DFT results

formula, space group, case, theory, remark, computed electronic band gap [eV], observed
ZrSnSSe3, -, "2D form, uniaxially strained by +1.2% along a shortest lattice vector", HSE03, "doubtful: the run may have ended in a false, metastable or unconverged electronic or spin state", 0.0, -
NbTi2Si6, C222, -1.5% strain applied along the [010] axis, DFT-PBE, -, 0.0, -
KTaO3, Pm-3m, -, DFT-HSE06, -, 3.6, "band gap 3.65 eV (perovskite, cubic, 77 K, second of two analyses, Faraday effect)"
Ca2AuInO4, P4/mmm, -, r²SCAN+rVV10, -, 0.0, -
Lu2SiGe, Pmn21, -, LAK, -, 0.0, -
CdS5, Pmn21, -, HSE06@PBE, -, 1.8, -
chalcopyrite CuAlSe2, -, -, B3LYP, -, 2.4, "band gap 2.67 eV (chalcopyrite, 298 K)"
ScFeGe, P-62m, -, AM05, -, 0.0, -
LiAgGa2S4, I-42m, "+2.4% biaxial strain in the (001) plane, other dimensions held", PBEsol+D3, -, 1.3, -
SnSi3C4, P-43m, -, HSE06@PBE, -, 2.5, -
zinc-blende GaSb, F-43m, -1.5% uniaxial strain along [110], DFT (LDA), doubtful: so small a gap may close between the k-points, 0.1, "unstrained GaSb (sphalerite, F-43m): band gap 0.72 eV (at Γ)"
Ba2CaSn3O9, P4/mmm, -, DFT (LDA), -, 0.2, -